DFT results

formula & case & method & remark & result \\
\hline
clean C54-TiSi₂(001) slab & surface Si atom (bonded to Si and 4 Ti, and to Mo of the adsorbate; 0.1 Å below the adsorbate-free surface's top heavy atom; one of 2 alike) beside intact adsorbed MoCl5, areal coverage of 0.64 per square nanometer & PBEsol ΔSCF on r2SCAN+rVV10 geometries & its lab check passed, but had no case like this; the thin slab distorts; the surface is metastable, as it has a lower form; at best metastable, as a reacted form is lower & Si 2p3/2 core-level binding energy (CLBE, Fermi-level reference, aligned to one measured peak) 99.35 eV; Si 2p3/2 CLS relative to the substrate component 0.20 eV \\
bare Ta(110) surface & Si atom (bonded to 3 C and Cl) of intact adsorbed SiMe3Cl, areal coverage of 0.81 per square nanometer & r2SCAN ΔSCF on r2SCAN+rVV10 geometries & its lab check passed, but had no case like this; at best metastable, as a reacted form is lower; a charge-transfer final state, so the main line may lie higher & Si 2p3/2 core-level binding energy (CLBE, Fermi-level reference, aligned to one measured peak) 101.28 eV \\
fluorine-terminated (101) surface of α-cristobalite SiO₂ with 4.9 F atoms/nm² & surface Si atom (bonded to 3 O, and to N of the adsorbate; 1.8 Å below the adsorbate-free surface's top heavy atom) beside reacted Zr(NMe2)4 (split into C6H18FN3Zr (with F from the slab, on O and Si) and C2H6N (on Si)), areal coverage of 0.61 per square nanometer & r2SCAN ΔSCF on r2SCAN+rVV10 geometries & its lab check passed, but had no case like this; other products may be lower & E_B(Si 2p3/2) (adsorbate-free surface E_vac = 0, calibrated to one experimental line) 109.12 eV; Si 2p3/2 CLS relative to the substrate component -0.66 eV; Si 2p3/2 core-level shift excluding final-state screening, relative to the same line of the substrate -0.35 eV; final-state component of the Si 2p3/2 CLS (referenced to the substrate line) -0.31 eV \\
clean m-HfO₂(001) & Si atom (bonded to N and 3 C; Si-N 1.75 Å, Si-C 1.86 to 1.88 Å) of intact adsorbed SiMe3(NHSiMe3), areal coverage of 0.95 per square nanometer & PBEsol ΔSCF on r2SCAN+rVV10 geometries & its lab check passed, but had no case like this; the surface is metastable, as it has a lower form; at best metastable, as a reacted form is lower; a bond of the surface opens & E_B(Si 2p3/2) (adsorbate-free surface E_vac = 0, calibrated to one experimental line) 105.79 eV \\
clean m-ZrO₂(001) & Si atom (in C3H9Si; bonded to 3 C, and to O of the surface) of reacted SiMe3Cl (split into C3H9Si (on O) and Cl (on Zr)), areal coverage of 0.93 per square nanometer & PBEsol ΔSCF on r2SCAN+rVV10 geometries & its lab check passed, but had no case like this; the surface is metastable, as it has a lower form; other products may be lower & E_B(Si 2p3/2) (adsorbate-free surface E_vac = 0, calibrated to one experimental line) 105.99 eV \\
clean anatase TiO₂(101) surface & Si atom (bonded to H and 3 N) of intact adsorbed SiH(NMe2)3, areal coverage of 0.86 per square nanometer & PBEsol ΔSCF on r2SCAN+rVV10 geometries & its lab check passed, but had no case like this; at best metastable, as a reacted form is lower & E_B(Si 2p3/2) (adsorbate-free surface E_vac = 0, calibrated to one experimental line) 107.11 eV \\
TiN(100) (clean surface) & Si atom (bonded to 4 Br, and to N of the surface) of intact adsorbed SiBr4, areal coverage of 0.86 per square nanometer & RPBE ΔSCF on r2SCAN+rVV10 geometries & its lab check passed, but had no case like this; partly dissociated, with a bond stretched by over 18%; at best metastable, as a reacted form is lower & Si 2p3/2 core-level binding energy (CLBE, Fermi-level reference, aligned to one measured peak) 100.83 eV \\
Ge(100)-(2×1), with one OH and one H on each dimer, and every OH on the same side of the row & Si atom (in SiH4, which has no bond to the surface; bonded to 4 H) of reacted Si2H6 (split into H3OSi (with OH from the slab, on Ge) and H4Si (with no bond to the surface)), coverage 0.78 per nm² & PBEsol ΔSCF on r2SCAN+rVV10 geometries & its lab check passed, but had no case like this; other products may be lower & E_B(Si 2p3/2) (adsorbate-free surface E_vac = 0, calibrated to one experimental line) 105.32 eV \\
unterminated 4H-SiC(112̄0) surface & surface Si atom (bonded to 3 C, and to S of the adsorbate; 0.1 Å above the adsorbate-free surface's top heavy atom) beside reacted EtSH (split into C2H5S (on Si) and H (on C)), areal coverage of 0.93 per square nanometer & PBEsol ΔSCF on r2SCAN+rVV10 geometries & its lab check passed, but had no case like this; other products may be lower & E_B(Si 2p3/2) (adsorbate-free surface E_vac = 0, calibrated to one experimental line) 105.47 eV; Si 2p3/2 CLS relative to the substrate component -0.10 eV \\
clean (010) face of orthorhombic NiSi (Pnma, shortest axis b) & surface Si atom (bonded to 4 Ni and Si, and to Br of the adsorbate; 0.1 Å above the adsorbate-free surface's top heavy atom; one of 2 alike) beside reacted TiBr4 (split into Br3Ti (on Ni and Si) and Br (on Si)), areal coverage of 0.89 per square nanometer & r2SCAN ΔSCF on r2SCAN+rVV10 geometries & its lab check passed, but had no case like this; the thin slab distorts; the surface is metastable, as it has a lower form; other products may be lower & Si 2p3/2 core-level binding energy (CLBE, Fermi-level reference, aligned to one measured peak) 99.83 eV; Si 2p3/2 CLS relative to the substrate component 0.26 eV; Si 2p3/2 core-level shift excluding final-state screening, relative to the same line of the substrate 0.18 eV; final-state component of the Si 2p3/2 CLS (referenced to the substrate line) 0.08 eV \\
Si(100)-(2×1), with one F on each dimer atom & surface Si atom (bonded to F and 3 Si, and to O of the adsorbate; 1.4 Å below the adsorbate-free surface's top heavy atom) beside reacted RuO4 (split into O2Ru (on Si) and 2 × O (on Si)), coverage 0.85 per nm² & HSE06 ΔSCF on r2SCAN+rVV10 geometries & its lab check passed, but had no case like this; other products may be lower & E_B(Si 2p3/2) (adsorbate-free surface E_vac = 0, calibrated to one experimental line) 107.07 eV; Si 2p3/2 CLS relative to the substrate component 1.35 eV \\
bare Cu(100) & Si atom (bonded to N and 3 C) of intact adsorbed SiMe3(NMe2), coverage 0.99 per nm² & r2SCAN ΔSCF on r2SCAN+rVV10 geometries & its lab check passed, but had no case like this; the hole is probably overscreened in this small cell & Si 2p3/2 core-level binding energy (CLBE, Fermi-level reference, aligned to one measured peak) 101.25 eV \\